First-principles data

According to r2SCAN+U, MgWF6 in R-3 has an electron m* (∥ c) of 20 mₑ.
According to r2SCAN, CuTiTeO6 in C2/c has an electron effective mass me* at 18° to [101] of 2.6 mₑ, a me*[010] of 3.5 mₑ and an electron effective mass me* at 15° to [10−1] of 14 mₑ.
At the r2SCAN+rVV10 level, RbTb2Ag3Te5 in Cmcm shows a conduction-band effective mass along a of 0.23 mₑ, an electron m* (∥ c) of 1.2 mₑ and a me*[010] of 1.4 mₑ.
According to r2SCAN+U, Na2CoCl4 in Pnma has an electron m* (∥ c) of 5.3 mₑ.
At the r2SCAN+U+rVV10 level, Rb2TlVI6 in R-3 shows an in-plane (ab) electron effective mass of 28 mₑ.
According to r2SCAN+rVV10, C10H11NO4S in P-1 has an electron effective mass me* at 20° to [110] of 6.8 mₑ, an electron effective mass me* at 13° to [1−10] of 24 mₑ and an electron effective mass at 14° from the normal to the ab plane of 42 mₑ.
At the r2SCAN+U+rVV10 level, FeH10C8O12 in P-1 shows a conduction-band effective mass along a of 1.1 mₑ and a me* at 2° from the (010) plane normal of 25 mₑ.
At the r2SCAN+rVV10 level, RbAgSrCl4 in P2_1/m shows a me* (13° from [001]) of 0.45 mₑ, a me*[010] of 0.46 mₑ and an electron effective mass at 13° from the normal to the bc plane of 0.51 mₑ.
At the r2SCAN level, CuAl5Se8 in C2 shows an electron m* (∥ c) of 0.17 mₑ, a me*[010] of 0.40 mₑ and a conduction-band effective mass along a of 0.41 mₑ.
At the r2SCAN+U level, NiMn3Sn2(PO4)6 in P1 shows an electron effective mass me* at 8° to [01−1] of 13 mₑ and an effective mass mn* for electrons 8° away from the a axis of 16 mₑ.
At the r2SCAN level, Sr2YbSbO6 in P21/c shows a me*[010] of 15 mₑ.
At the r2SCAN level, K2NdAcO4 in P2/m shows an electron effective mass me* at 10° to [101] of 0.63 mₑ, a me*[010] of 0.74 mₑ and an electron effective mass me* at 11° to [10−1] of 0.85 mₑ.
At the r2SCAN level, NiNp3O10 in P-1 shows a me* (2° from [001]) of 5.8 mₑ and an electron effective mass me* at 7° to [1−10] of 17 mₑ.
At the r2SCAN+rVV10 level, CaIn2Te4 in I4/m shows an in-plane (ab) electron effective mass of 0.34 mₑ and an electron m* (∥ c) of 0.25 mₑ.
At the r2SCAN+rVV10 level, NaI·H2O in Pmma shows an electron m* (∥ c) of 0.31 mₑ, a conduction-band effective mass along a of 0.36 mₑ and a me*[010] of 0.37 mₑ.
At the r2SCAN level, KIO3 in R3c shows an in-plane (ab) electron effective mass of 0.66 mₑ and an electron m* (∥ c) of 0.63 mₑ.
According to r2SCAN+rVV10, RbKGeSeS2 in C2/m has a me*[010] of 0.77 mₑ, an electron effective mass at 15° from the normal to the ab plane of 0.81 mₑ and an effective mass mn* for electrons 15° away from the a axis of 2.0 mₑ.
At the r2SCAN+rVV10 level, C10H14B2CdCl4N2O4 in P-1 shows a me* at 11° from the (010) plane normal of 2.8 mₑ and an effective mass mn* for electrons 10° away from the a axis of 4.8 mₑ.
At the r2SCAN+rVV10 level, C12H10Cl2N2Zn in P-1 shows an effective mass mn* for electrons 4° away from the a axis of 3.0 mₑ, a me* at 28° from the (010) plane normal of 5.8 mₑ and an electron effective mass me* at 6° to [011] of 48 mₑ.
At the r2SCAN+rVV10 level, C5H13NO in P212121 shows a me*[010] of 1.9 mₑ, a conduction-band effective mass along a of 3.1 mₑ and an electron m* (∥ c) of 5.8 mₑ.
According to r2SCAN+rVV10, C8H12BrN3O3S in P2_1 has a conduction-band effective mass along a of 1.7 mₑ and a me* (⊥ ab) of 24 mₑ.
At the r2SCAN level, Bi25VO40 in C2 shows an electron effective mass at 10° from the normal to the bc plane of 0.70 mₑ, a me* (10° from [001]) of 0.73 mₑ and a me*[010] of 0.75 mₑ.
At the r2SCAN+rVV10 level, C14H17ClN2 in P-1 shows an electron effective mass at 12° from the normal to the bc plane of 1.6 mₑ, a me* (8° from [001]) of 2.3 mₑ and a me* at 8° from the (010) plane normal of 12 mₑ.
According to r2SCAN, CaCuSbSe3 in P2_1/m has a me*[010] of 0.15 mₑ, an effective mass mn* for electrons 2° away from the a axis of 0.41 mₑ and an electron effective mass at 2° from the normal to the ab plane of 8.1 mₑ.
At the r2SCAN+rVV10 level, K3Bi2NpS6 in C2/m shows a conduction-band effective mass along a of 0.56 mₑ, a me*[010] of 0.58 mₑ and a me* (⊥ ab) of 32 mₑ.
At the r2SCAN level, LiBaB3S6 in Cc shows a me*[010] of 1.7 mₑ, an electron effective mass perpendicular to the bc plane of 2.3 mₑ and an electron m* (∥ c) of 4.3 mₑ.
At the r2SCAN+rVV10 level, C6H21BN3P in Cc shows a me*[010] of 0.71 mₑ, an electron effective mass me* at 7° to [101] of 0.98 mₑ and an electron effective mass me* at 22° to [10−1] of 1.8 mₑ.
At the r2SCAN level, BaRuZnH6 in P312 shows an in-plane (ab) electron effective mass of 1.5 mₑ and an electron m* (∥ c) of 0.94 mₑ.
According to r2SCAN+rVV10, CsLiYCl5 in C2/c has an electron m* (∥ c) of 0.72 mₑ, an electron effective mass perpendicular to the bc plane of 14 mₑ and a me*[010] of 39 mₑ.
At the r2SCAN+rVV10 level, CsTiSeS2 in P-1 shows an effective mass mn* for electrons 3° away from the a axis of 0.70 mₑ, an electron effective mass at 12° from the normal to the ab plane of 11 mₑ and an electron effective mass me* (22° off the b-axis) of 18 mₑ.
According to r2SCAN, KScS4 in P4/nbm has an in-plane (ab) electron effective mass of 0.59 mₑ and an electron m* (∥ c) of 11 mₑ.
At the r2SCAN level, CuCoZrS4 in Imma shows a conduction-band effective mass along a of 0.79 mₑ, a me*[010] of 0.79 mₑ and an electron m* (∥ c) of 0.83 mₑ.